Ti2AlC MAX phase in P63/mmc | revPBE+D3 | elastic tensor component C33 310 GPa | elastic tensor component C44 131 GPa | elastic tensor component C66 133 GPa
cubic SrF2 | revTPSS | elastic tensor component C33 119 GPa | elastic tensor component C44 33.6 GPa | elastic tensor component C66 33.6 GPa [expt.: C44 31.28 GPa (fluorite, single crystal, 300 K, ultrasonic)]
Mg3Al2Si3O12 in Ia-3d | vdW-DF-cx | elastic tensor component C33 286 GPa | elastic tensor component C44 88.7 GPa | elastic tensor component C66 88.7 GPa [expt.: C44 91.6 GPa (pyrope, garnet, single crystal, 298 K)]
scheelite-type PbMoO4 | rev-vdW-DF2 | elastic tensor component C33 93.6 GPa | elastic tensor component C44 26.6 GPa | elastic tensor component C66 39.8 GPa [expt.: C33 91.7 GPa (single crystal), C44 26.4 GPa (single crystal, 293 K), C66 33.7 GPa (single crystal)]